First-principles data

Within PBEsol on HSE06 bands with spin–orbit coupling, boron nitride (BN) (#216) (-4.5% biaxial strain in the (001) plane) (remark: doubtful) is found to have a p-type carrier mobility at room temperature, perpendicular to the plane of applied strain of 978.7 cm² V⁻¹ s⁻¹. Experiment gives unstrained BN (cubic, F-43m) a hole mobility of 500 cm²/(V s) (300 K).
zinc monoxide (ZnO) (#216) was studied in GW (G0W0 from LDA), where its calculated energy band gap equals 2.16 eV. As measured, it has a band gap of 3.27 eV (zinc blende).
elemental rubidium (Rb) (#139) was studied in PBEsol+D3(BJ), where its electronic DOS in a window of about ±0.2 eV centered on the Fermi energy equals 0.874 states/eV per atom, its avg. Fermi velocity v_F equals 7.220 10⁵ m/s and its energy relative to bcc equals -0.08 meV per atom.
lanthanum aluminum germanide (LaAlGe) (#109) (+2.4% biaxial strain in the (001) plane) was studied in revPBE, where its electronic DOS in a window of about ±0.2 eV centered on the Fermi energy equals 0.297 states/eV per atom, its elastic strain energy equals 8.881 meV per atom and its average in-plane normal stress (+ tensile, − compressive) equals 2.256 GPa.
InGaAlP3 (#156) (+2.4% uniaxial strain along [0001]) was studied in GGA-PBEsol, where its harmonic mean of the directional hole effective masses equals 0.234 m_0, its elastic strain energy equals 5.262 meV per atom and its stress along the uniaxial loading direction (positive for tension) equals 3.276 GPa.
Within PBEsol0, cubic aluminum monophosphide is found to have a calculated energy band gap of 2.94 eV. In the lab, it shows a band gap of 2.45 eV (300 K, indirect).
platinous sulfide (PtS) (#131) was studied in revTPSS, where its calculated energy band gap equals 0.54 eV. In experiments on it, the optical gap is 0.8 eV (298 K).
Within GGA-PBEsol, B2PSb (#160) (+2% biaxial strain in the (0001) plane) is found to have a single-crystal elastic constant C33 of 299.9 GPa, a single-crystal elastic constant C44 of 97.22 GPa, an elastic strain energy of 11.21 meV per atom, an average in-plane normal stress (+ tensile, − compressive) of 5.958 GPa, an isotropic Poisson ratio (VRH) of 0.146 and a polycrystalline longitudinal elastic wave velocity v_l of 7.219 km/s.